Calculated properties

Ge7Si2C3 (Cm) | OFR2 | density of electronic states g(E) within roughly 0.4 eV on either side of the Fermi level 0.060 states/eV per atom
Sn4GaMg3Sr2 (P-4m2) | PET-MAD-S 1.6 (machine-learned potential) | softest optical mode frequency at q = 0 (negative if unstable) 20.85 cm-1
Pb6CdSTe6 (R3m) | PET-MAD-S 1.6 (machine-learned potential) | elastic stiffness constant C44 27.54 GPa | VRH Poisson's ratio 0.308 | polycrystalline P-wave velocity 2.928 km/s | isotropic aggregate VS 1.543 km/s | Debye temperature from elastic constants 160.5 K
Pd6AuCr (P4/mmm) | PBEsol (remark: not the ground state) | computed band gap 0.00 eV